{"compound": "N vacancy near the interface of SiO2 on Si3N4 (model 2)", "system": "6.3 Å into the amorphous Si3N4 from interface 2, at a site bonded to 3 Si", "method": "TASK", "remark": "one site in one model; shallow levels aren't counted; its rebonding leaves an atom further out short of a bond; the defect moves or rebonds away from this site", "lowest-formation-energy charge state with the Fermi level at the valence band edge of amorphous Si3N4 [e]": 3, "stable charge q with the Fermi energy at the amorphous Si3N4 conduction-band edge [e]": -3}
{"compound": "vacant N site near the boundary between non-crystalline Al2O3 and non-crystalline Si3N4", "system": "4.1 Å into the amorphous Si3N4 from interface 2, at a site bonded to 2 Si", "method": "HISS", "remark": "one site in one model; shallow levels aren't counted; its rebonding leaves an atom further out short of a bond", "lowest-formation-energy charge state with the Fermi level at the valence band edge of amorphous Si3N4 [e]": 3, "stable charge q with the Fermi energy at the amorphous Si3N4 conduction-band edge [e]": -1}